Calculated properties

Bi3SbV4O16 (P2) (-1.6% biaxial strain in the (100) plane) was studied in r2SCAN meta-GGA, where its energy relative to the unstrained cell equals 3.255 meV/atom and its mean in-plane stress, positive in tension equals -2.159 GPa. Within MACE-MPA-0 (machine-learned potential), Sr3Ta2O8 (R-3m) (+1% uniaxial strain along [1-100]) is found to have an energy relative to the unstrained cell of -2.862 meV/atom and a uniaxial stress, positive in tension of -0.507 GPa. Within DFT (PBEsol), MgCdZn2O4 (R3m) (+1% uniaxial strain along [0001]) is found to have an energy relative to the unstrained cell of 0.541 meV/atom and a uniaxial stress, positive in tension of 1.657 GPa. Within r2SCAN meta-GGA, Nb15V (Cmmm) (+6.75% shear strain between [001] and [100]) (remark: doubtful) is found to have an energy relative to the unstrained cell of 4.872 meV/atom. Within r2SCAN+D4, monoclinic C10H8N6 (P2_1/c) (+1.12% shear, axes [100] and [010]) is found to have an energy relative to the unstrained cell of 0.028 meV/atom and a shear stress of 0.081 GPa. Within PET-OMAD-S (machine-learned potential), Y2Ga4ScAlN8 (Amm2) (-3% uniaxial strain along [001], other dimensions held) is found to have an energy relative to the unstrained cell of 6.235 meV/atom and a uniaxial stress, positive in tension of -5.059 GPa. hexagonal La2YScO6 (P-6m2) (uniaxial strain ε = -2% along [0001]) was studied in r2SCAN meta-GGA, where its energy relative to the unstrained cell equals 8.230 meV/atom and its uniaxial stress, positive in tension equals -6.553 GPa. Within PET-OMat-S (machine-learned potential), tetragonal Hf4AgIn3 (I4/mmm) ((100) plane strained biaxially by +1%) is found to have an energy relative to the unstrained cell of 1.412 meV/atom and a mean in-plane stress, positive in tension of 0.985 GPa. Within MACE-MPA-0 (machine-learned potential), fcc Fe (Fm-3m) (-0.5% uniaxial strain along [110]) is found to have an energy relative to the unstrained cell of 0.127 meV/atom and a uniaxial stress, positive in tension of -0.819 GPa. Hf4ZrN4 (I4/m) (-0.5% biaxial strain in the (001) plane) was studied in HSE06 hybrid DFT, where its energy relative to the unstrained cell equals 0.949 meV/atom and its mean in-plane stress, positive in tension equals -2.205 GPa. Within HSE06 hybrid DFT, orthorhombic W2MoCo3 (Pmm2) ((010) plane strained biaxially by +2.4%) (remark: doubtful) is found to have an energy relative to the unstrained cell of 15.17 meV/atom. hexagonal ZnTe (P6_3mc) ((11-20) plane strained biaxially by -1.5%) was studied in Stillinger-Weber (force field), where its energy relative to the unstrained cell equals 3.313 meV/atom and its mean in-plane stress, positive in tension equals -1.278 GPa. Within PET-OMat-S+D3(BJ) (machine-learned potential), C5H13N3O3 (P-1) (+2% biaxial strain in the (001) plane, other dimensions held) is found to have an energy relative to the unstrained cell of 1.104 meV/atom and a mean in-plane stress, positive in tension of 0.903 GPa. HgInTeI (P3m1) (-1.6% biaxial strain in the (0001) plane) was studied in r2SCAN+D3(BJ), where its energy relative to the unstrained cell equals 2.930 meV/atom and its mean in-plane stress, positive in tension equals -0.814 GPa. trigonal LiCaLuF6 (P3) (+1.6% uniaxial deformation along [1-100], cell otherwise fixed) was studied in DFT (PBEsol), where its energy relative to the unstrained cell equals 0.547 meV/atom and its uniaxial stress, positive in tension equals 1.919 GPa. tetragonal KHBr2 (I4/mcm) (+1.5% shear, axes [001] and [100]) was studied in MACE-MPA-0 (machine-learned potential), where its energy relative to the unstrained cell equals 0.093 meV/atom and its shear stress equals 0.068 GPa. Within MACE-MPA-0 (machine-learned potential), orthorhombic BiSbO2Se (Cmmm) (-2.25% biaxial (001) strain at constant perpendicular cell length) is found to have an energy relative to the unstrained cell of 11.75 meV/atom and a mean in-plane stress, positive in tension of -4.821 GPa. 1T-TiS2 (uniaxial strain ε = +1% along [0001]) was studied in r2SCAN+D3(BJ), where its energy relative to the unstrained cell equals 0.071 meV/atom and its uniaxial stress, positive in tension equals 0.415 GPa. Within r2SCAN meta-GGA, orthorhombic HfRhP (Pnma) (+3% biaxial (001) strain at constant perpendicular cell length) is found to have an energy relative to the unstrained cell of 37.89 meV/atom and a mean in-plane stress, positive in tension of 12.53 GPa. MoSi2-type Cr2Al (+2% uniaxial deformation along [100], cell otherwise fixed) was studied in r2SCAN meta-GGA (remark: doubtful), where its energy relative to the unstrained cell equals 5.542 meV/atom. Within PET-OMat-S (machine-learned potential), orthorhombic HfTiV2N4 (Pmm2) (uniaxial strain ε = +1.6% along [001]) is found to have an energy relative to the unstrained cell of 2.829 meV/atom and a uniaxial stress, positive in tension of 5.309 GPa. Within PET-OMat-S (machine-learned potential), tetragonal Pb3Cd2S5 (I4/mmm) (+1.5% biaxial (100) strain at constant perpendicular cell length) is found to have an energy relative to the unstrained cell of 4.375 meV/atom and a mean in-plane stress, positive in tension of 1.811 GPa. Within MEAM (force field), hcp Ni (P6_3/mmc) ((10-10) plane strained biaxially by -2%) is found to have an energy relative to the unstrained cell of 10.42 meV/atom and a mean in-plane stress, positive in tension of -7.873 GPa. Within PET-OMat-S (machine-learned potential), μ-Nb7Co6 (+1.5% uniaxial deformation along [11-20], cell otherwise fixed) is found to have an energy relative to the unstrained cell of 2.951 meV/atom and a uniaxial stress, positive in tension of 4.298 GPa. Within DFT (PBEsol), rhombohedral CdZn4Se4Te (R3m) ((0001) plane strained biaxially by +1%) is found to have an energy relative to the unstrained cell of 1.414 meV/atom and a mean in-plane stress, positive in tension of 1.040 GPa. W4CuAgGa2 (Pm) (+3% biaxial strain in the (001) plane) was studied in SevenNet-0 (machine-learned potential) (remark: doubtful: it relaxed to a cell whose proportions differ from the given one's by over 8%), where its energy relative to the unstrained cell equals 18.36 meV/atom and its mean in-plane stress, positive in tension equals 5.788 GPa. monoclinic ScO2 (C2/m) ((001) plane strained biaxially by +2.4%) was studied in DFT (PBEsol) (remark: doubtful: two programs disagree under PBEsol), where its energy relative to the unstrained cell equals 10.45 meV/atom. Within CHGNet 0.3.0+D3(BJ) (machine-learned potential), MgAg2ZrSe4 (I-4) (+1.2% biaxial strain in the (001) plane) is found to have an energy relative to the unstrained cell of 0.231 meV/atom and a mean in-plane stress, positive in tension of 0.068 GPa. Cu3Au-type PdCu3 (uniaxial strain ε = -1.5% along [110]) was studied in PET-OMat-S (machine-learned potential), where its energy relative to the unstrained cell equals 1.526 meV/atom and its uniaxial stress, positive in tension equals -2.611 GPa. cubic ZrIr7 (Fm-3m) (uniaxial strain ε = +2% along [110]) was studied in GFN1-xTB (tight binding), where its energy relative to the unstrained cell equals 4.939 meV/atom and its uniaxial stress, positive in tension equals 4.374 GPa. trigonal In6P4AsSb (P3m1) ((0001) plane strained biaxially by -3%) was studied in r2SCAN meta-GGA, where its energy relative to the unstrained cell equals 21.36 meV/atom and its mean in-plane stress, positive in tension equals -4.256 GPa. MgGeO3 (R3) (-2.4% biaxial strain in the (0001) plane) was studied in r2SCAN meta-GGA, where its energy relative to the unstrained cell equals 16.61 meV/atom and its mean in-plane stress, positive in tension equals -11.61 GPa.